Calculated properties

Task: estimate the Boltzmann equation in r2SCAN+U result for FOV (space group P2_1/m) (temperature: 300).
Answer: mean fractional phonon linewidth ⟨Γ/ω⟩ at T = 300 K from r²SCAN+U 1.0 % and relative contribution of phonon coherences to the lattice thermal conductivity at 300 K (BTE, r2SCAN+U) 3.85 %

Q: What does Boltzmann equation in r2SCAN+U give for As3Cu5O12 (space group C2/c) (temperature: 300)?
A: The mean fractional phonon linewidth ⟨Γ/ω⟩ at T = 300 K from r²SCAN+U is 3.2 % and the proportion of κ_lat carried by intermode tunnelling at 300 K calculated with r2SCAN+U is 30 %.